Calculated properties

am-InGaZnO4, O atom (bonded to 1 In and 2 Ga; 3.19 Å from the defect) at interstitial H (charge +1; as a hydroxyl; nearest metals Ga at 2.4 Å, Ga at 2.6 Å, In at 2.7 Å, In at 2.8 Å and In at 2.8 Å) | r²SCAN (remark: not checked against measurements; a learned potential made the glass; without the cell's charged background, about 0.2 eV higher per unit of positive charge; with the core hole its sign may differ) | initial-state O 1s binding-energy shift (relative to its element's mean in the defect-free film): -0.38 eV | initial-state O 1s binding-energy shift (relative to the same atom without the defect): 0.20 eV
am-Ga2O3, O atom (bonded to 3 Ga; 2.90 Å from the defect) at an O vacancy (charge 0; the missing O was bonded to 3 Ga; nearest metals Ga at 1.6 Å, Ga at 1.6 Å, Ga at 1.9 Å, Ga at 3.4 Å and Ga at 3.5 Å) | r²SCAN (remark: not checked against measurements; a learned potential made the glass; with the core hole its sign may differ) | initial-state O 1s binding-energy shift (relative to its element's mean in the defect-free film): 0.68 eV | initial-state O 1s binding-energy shift (relative to the same atom without the defect): -0.18 eV
Ga-Zn-O in the amorphous phase (Ga:Zn at. ratio 2:1), O atom (bonded to 3 Ga; 3.96 Å from the defect) at an O vacancy holding one H (charge +1; as H on metal; the missing O was bonded to 3 Ga; nearest metals Ga at 1.8 Å, Ga at 2.0 Å, Ga at 2.3 Å, Zn at 3.2 Å and Ga at 3.3 Å) | r²SCAN (remark: not checked against measurements; a learned potential made the glass; without the cell's charged background, about 0.2 eV higher per unit of positive charge; with the core hole its sign may differ) | initial-state O 1s binding-energy shift (relative to its element's mean in the defect-free film): 0.99 eV | initial-state O 1s binding-energy shift (relative to the same atom without the defect): 0.57 eV
In-Zn-O in the amorphous phase (In:Zn at. ratio 1:3), O atom (bonded to 1 In and 3 Zn; 3.85 Å from the defect) at interstitial H (charge -1; as a hydroxyl; nearest metals Zn at 2.4 Å, Zn at 2.5 Å, Zn at 2.6 Å, Zn at 2.6 Å and Zn at 2.7 Å) | r²SCAN (remark: not checked against measurements; a learned potential made the glass; it may ionize in a larger cell; metals trap two of the electrons, and in HSE06 such forms are almost never as stable as charge +1; without the cell's charged background, about 0.2 eV higher per unit of positive charge; with the core hole its sign may differ) | initial-state O 1s binding-energy shift (relative to its element's mean in the defect-free film): 0.57 eV | initial-state O 1s binding-energy shift (relative to the same atom without the defect): 0.03 eV
a-InGaZnO (In:Ga:Zn = 2:3:1), O atom (bonded to 3 In and 1 Zn; 3.36 Å from the defect) at an O vacancy (charge 0; the missing O was bonded to 1 In and 2 Ga; nearest metals In at 1.4 Å, Ga at 2.0 Å, Ga at 2.5 Å, Zn at 3.5 Å and Ga at 3.5 Å) | r²SCAN (remark: not checked against measurements; a learned potential made the glass; with the core hole its sign may differ) | initial-state O 1s binding-energy shift (relative to its element's mean in the defect-free film): 0.34 eV | initial-state O 1s binding-energy shift (relative to the same atom without the defect): -0.22 eV
amorphous In-Ga-Zn oxide (In:Ga:Zn = 1:3:6), O atom (bonded to 1 Ga and 2 Zn; 3.12 Å from the defect) at interstitial H (charge -1; as H on metal; nearest metals Ga at 1.6 Å, Zn at 1.9 Å, Zn at 2.6 Å, Ga at 2.7 Å and Ga at 3.1 Å) | r²SCAN (remark: not checked against measurements; a learned potential made the glass; usually not the lowest form at this charge; without the cell's charged background, about 0.2 eV higher per unit of positive charge; with the core hole its sign may differ) | initial-state O 1s binding-energy shift (relative to its element's mean in the defect-free film): -0.40 eV | initial-state O 1s binding-energy shift (relative to the same atom without the defect): -0.08 eV
amorphous In-Ga-Zn oxide (In:Ga:Zn = 3:1:2), O atom (bonded to 1 In and 2 Ga; 2.91 Å from the defect) at an O vacancy (charge 0; the missing O was bonded to 2 In and 1 Ga; nearest metals Ga at 1.5 Å, In at 1.8 Å, In at 2.5 Å, Ga at 3.4 Å and Zn at 3.5 Å) | r²SCAN (remark: not checked against measurements; a learned potential made the glass; with the core hole its sign may differ) | initial-state O 1s binding-energy shift (relative to its element's mean in the defect-free film): 0.31 eV | initial-state O 1s binding-energy shift (relative to the same atom without the defect): -0.14 eV
amorphous In-Ga-Zn oxide (In:Ga:Zn = 1:1:4), O atom (bonded to 4 Zn; 2.67 Å from the defect) at an O vacancy (charge +2; the missing O was bonded to 1 Ga and 3 Zn; nearest metals Zn at 1.8 Å, Zn at 2.3 Å, Zn at 2.3 Å, Ga at 2.3 Å and Ga at 3.2 Å) | r²SCAN (remark: not checked against measurements; a learned potential made the glass; includes a lasting rearrangement of the glass; without the cell's charged background, about 0.2 eV higher per unit of positive charge; with the core hole its sign may differ) | initial-state O 1s binding-energy shift (relative to its element's mean in the defect-free film): 0.43 eV | initial-state O 1s binding-energy shift (relative to the same atom without the defect): 0.13 eV